Simulation summary

| Crystal | Space group | System | Functional | Result |
|---|---|---|---|---|
| Ga3AlP2Sb2 | Amm2, No. 38 | lattice parameters set to Ga3AlP2As2 values | DFT-PBE | avg. NN distance r_NN 2.388 angstrom; average of the 4 shortest interatomic distances from the Sb site 2.534 angstrom |
| Sc2InAlO6 | R3, No. 146 | lattice parameters set to Sc2GaAlO6 values | DFT-PBE | avg. NN distance r_NN 1.954 angstrom; average of the 6 shortest interatomic distances from the In site 2.167 angstrom |
| Ir2CoNiSi4 | Pm, No. 6 | under +3.6% shear between [001] and [010] | DFT-PBE | avg. NN distance r_NN 2.344 angstrom; shortest Si–X distance (X in the first shell) 2.299 angstrom; longest center-to-vertex distance in the Si coordination polyhedron 2.809 angstrom |
| Zn2PBr | R3m, No. 160 | under +2.25% shear between [11-20] and [1-100] | PBE+D3(BJ) | avg. NN distance r_NN 2.356 angstrom; shortest Br–X distance (X in the first shell) 2.620 angstrom; longest center-to-vertex distance in the Br coordination polyhedron 2.659 angstrom |
| B1 zinc monoxide | - | +1% biaxial (001) strain at constant perpendicular cell length | DFT-PBEsol | avg. NN distance r_NN 2.137 angstrom; shortest O–X distance (X in the first shell) 2.137 angstrom; longest center-to-vertex distance in the O coordination polyhedron 2.158 angstrom |
| TiSnS4 | Cmmm, No. 65 | lattice parameters set to HfSnS4 values | DFT-PBEsol | avg. NN distance r_NN 2.474 angstrom; average of the 6 shortest interatomic distances from the Ti site 2.457 angstrom |
| BaZrNi10 | P6/mmm | +2% biaxial strain in the (0001) plane, other dimensions held | DFT-PBE | avg. NN distance r_NN 2.513 angstrom; shortest Ni–X distance (X in the first shell) 2.415 angstrom; longest center-to-vertex distance in the Ni coordination polyhedron 2.888 angstrom |
| KW3O9 | P6mm, No. 183 | +2.4% strain along the [0001] axis, no transverse cell relaxation | DFT-PBE | avg. NN distance r_NN 2.044 angstrom; shortest W–X distance (X in the first shell) 1.931 angstrom; longest center-to-vertex distance in the W coordination polyhedron 1.974 angstrom |
| ordered Hf0.25Ti0.75O2 | C222, No. 21 | -3% biaxial (001) strain at constant perpendicular cell length | DFT-PBEsol | avg. NN distance r_NN 1.900 angstrom; shortest Ti–X distance (X in the first shell) 1.874 angstrom; longest center-to-vertex distance in the Ti coordination polyhedron 2.017 angstrom |
| Sr3Ti3In2C2 | P-4m2 | on the lattice of Sr3Hf3In2C2 | DFT-r2SCAN | avg. NN distance r_NN 2.534 angstrom; average of the 2 shortest interatomic distances from the Ti site 2.283 angstrom |
| ordered WS1.5Se0.5 | - | isolated sheet, +1% in-plane biaxial strain | DFT-PBE | avg. NN distance r_NN 2.445 angstrom; thickness d from the bottommost to the topmost atom 3.280 angstrom; shortest S–X distance (X in the first shell) 2.418 angstrom; longest center-to-vertex distance in the S coordination polyhedron 2.434 angstrom |
| InGa2AlP4 | Cm | +2% biaxial strain in the (010) plane, other dimensions held | DFT-PBE | avg. NN distance r_NN 2.433 angstrom; shortest P–X distance (X in the first shell) 2.396 angstrom; longest center-to-vertex distance in the P coordination polyhedron 2.603 angstrom |
| ZrGeSi4N8 | R3m, No. 160 | +2% biaxial (11-20) strain at constant perpendicular cell length | DFT-PBE | avg. NN distance r_NN 1.880 angstrom; shortest Si–X distance (X in the first shell) 1.758 angstrom; longest center-to-vertex distance in the Si coordination polyhedron 2.057 angstrom |
| CdZnTe2 | R-3m | on the lattice of PbZnTe2 | DFT-PBEsol | avg. NN distance r_NN 2.983 angstrom; average of the 6 shortest interatomic distances from the Cd site 3.095 angstrom |
| LiGa3 | Pm-3m, No. 221 | lattice parameters set to LuGa3 values | DFT-PBEsol | avg. NN distance r_NN 2.930 angstrom; average of the 12 shortest interatomic distances from the Li site 2.930 angstrom |
| stannic selenide | P-3m1, No. 164 | lattice parameters set to SnS2 values | PBE+D3(BJ) | avg. NN distance r_NN 2.672 angstrom; average of the 3 shortest interatomic distances from the Se site 2.672 angstrom |